Q: What does v2-sregTM give for TaNb2Ni2Al7 (space group Cm)?
A: The density of states within about 0.4 eV of the Fermi level is 0.604 states/eV per atom.

Task: estimate the DFT-HSE06 result for TiIrO4 (space group I4_1md).
Answer: density of states within about 0.4 eV of the Fermi level 0.289 states/eV per atom

Q: What does DFT-PBEsol give for IrPd2NiSi4 (space group Pm)?
A: The density of states within about 0.4 eV of the Fermi level is 0.247 states/eV per atom.

Task: estimate the GFN1-xTB (tight binding) result for W2MoReSe8 (space group Imm2) ((010) biaxial strain, ε = +1%) (remark: doubtful: it relaxed to a cell whose proportions differ from the given one's by over 8%).
Answer: density of states within about 0.4 eV of the Fermi level 0.245 states/eV per atom, energy relative to the unstrained cell 1.464 meV/atom and mean in-plane stress, positive in tension 1.433 GPa

Task: estimate the MS-B86bl result for ZrAuSn (space group Pnma).
Answer: density of states within about 0.4 eV of the Fermi level 0.440 states/eV per atom

Q: What does DFT-HSE06 give for Ti2RhNiAg2Al2 (space group P-4m2)?
A: The density of states within about 0.4 eV of the Fermi level is 0.482 states/eV per atom.

Task: estimate the DFT (LDA) result for Ag3Mn3VS8 (space group R-3m) (at the lattice parameters of Ag3Mn3VSe8).
Answer: density of states within about 0.4 eV of the Fermi level 0.389 states/eV per atom, spin polarisation near the Fermi level 89.77 % and largest spin moment on one atom 4.062 μB

Task: estimate the DFT-r2SCAN result for La4Pd3Rh (space group P-1) (P1 ordering, 25% unlike pairs).
Answer: density of states within about 0.4 eV of the Fermi level 0.678 states/eV per atom and energy relative to the Cm order -5.477 meV/atom

Task: estimate the DFT-r2SCAN result for FeRu4CoAl6 (space group Amm2) (remark: not the ground state).
Answer: density of states within about 0.4 eV of the Fermi level 0.528 states/eV per atom, spin polarisation near the Fermi level -37.82 % and largest spin moment on one atom 2.518 μB

Q: What does DFT-PBEsol give for Nb3GeO6 (space group P6_322) (at the lattice parameters of Nb3SnO6)?
A: The density of states within about 0.4 eV of the Fermi level is 0.404 states/eV per atom.

Q: What does DFT-PBEsol give for MoFe3B4 (space group Cm)?
A: The density of states within about 0.4 eV of the Fermi level is 0.767 states/eV per atom, the spin polarisation near the Fermi level is -26.50 %, the largest spin moment on one atom is 1.492 μB and the energy relative to the Pm order is 34.09 meV/atom.

Q: What does TM give for Mg2Pd5Ag3Au2 (space group Cm)?
A: The density of states within about 0.4 eV of the Fermi level is 0.369 states/eV per atom.

Task: estimate the DFT-r2SCAN result for Hf3WO8 (space group P-4m2).
Answer: density of states within about 0.4 eV of the Fermi level 0.307 states/eV per atom

Task: estimate the TM result for VFeAs2 (space group Pmc2_1) (uudd state).
Answer: density of states within about 0.4 eV of the Fermi level 0.738 states/eV per atom, largest spin moment on one atom 1.373 μB and energy relative to the parallel start 18.26 meV per Fe atom

Task: estimate the DFT-r2SCAN result for niobium(III) nitride (space group Cmcm).
Answer: density of states within about 0.4 eV of the Fermi level 0.303 states/eV per atom

Task: estimate the DFT (LDA) result for Sb2AsTe (space group C2/m) ([010], [100] shear strain component = +3%).
Answer: density of states within about 0.4 eV of the Fermi level 0.574 states/eV per atom